r²SCAN gives a Zn atom (neighbours O at 1.87, 1.89 and 1.97 Å; nearest metal Ga at 2.95 Å; 2.3 Å from the defect) at an O vacancy (charge +2; the missing O was bonded to 1 In, 1 Ga and 1 Zn; nearest metals Zn at 2.3 Å, Zn at 2.8 Å, Ga at 3.0 Å, Ga at 3.0 Å and In at 3.2 Å) in amorphous phase of InGaZnO4 (3 K/ps quench) (remark: not checked against measurements; a learned potential made the glass; without the cell's charged background, about 0.2 eV higher per unit of positive charge; with the core hole its sign may differ) an initial-state Zn 1s binding-energy shift (relative to its element's mean in the defect-free film) of 1.29 eV and an initial-state Zn 1s binding-energy shift (relative to the same atom without the defect) of 1.01 eV.